crystal	symmetry	theory	elastic constant C44 [GPa]	VRH Poisson's ratio	polycrystalline longitudinal elastic wave velocity vl [km/s]	transverse wave speed cT in a polycrystalline solid [km/s]	θD from the mean sound velocity [K]
PbHgTe₂	P4/mmm, no. 123	GGA-PBEsol	8.83	0.339	2.783	1.373	147.1
YSc₃Al₄N₈	R-3m, no. 166	PET-MAD-S 1.6+D3(BJ) (machine-learned potential)	154.0	0.198	9.691	5.946	905.2